Formula, Space group, System, Method, Remark, Maximum local spin moment [Bohr magnetons]
(110)-oriented Na2CoFeF6 surface, C2/m, 8.9 Å thin film, r2SCAN, -, 3.452
ScFeCl6, R3, -, rev-vdW-DF2, -, 3.826
huntite-type YFe3B4O12, R32, -, PBE, not the ground state, 4.076
NbRh, -, "(110) surface slab, thickness ~8 Å, Co replacing the outermost Rh atoms", PBEsol, doubtful, 0.742
GeSi5N8, Pm, "neutral N vacancy (site 1 of 8), 28 atoms per supercell", PBE, -, 0.210
LiMn2InTe4, I-42m, -, r2SCAN, -, 4.336
ReAg2Cl6, R-3, "two-dimensional structure, thickness of 2 layers", r2SCAN+rVV10, -, 2.455
La4Ti3O12, R-3, "Hf substituting for La (6-fold site), 1 in 8", PBE, -, 0.235
CoNiBr4, P2/m, -, rev-vdW-DF2, -, 2.376
(0001)-oriented MgCuO3 surface, R-3, 18.2 Å thin film, r2SCAN, -, 0.844
cubic potassium hexafluorochromate(IV), -, -, PBE, -, 1.991
chromium tantalate, Pmn2_1, -, HSE06, -, 2.373
CaMnAsBi, I-4m2, "at a (001) biaxial strain of +3%, indices referred to the ordered structure's axes", r2SCAN+rVV10, -, 4.021
Zn4TeSe3, P-43m, "substitutional In on the Zn site, 1 of 16 replaced", PBEsol, -, 0.252
titanium tribromide, R-3, -, HSE03, -, 0.857
HgMnO3, Pm-3m, -, PBE, -, 2.632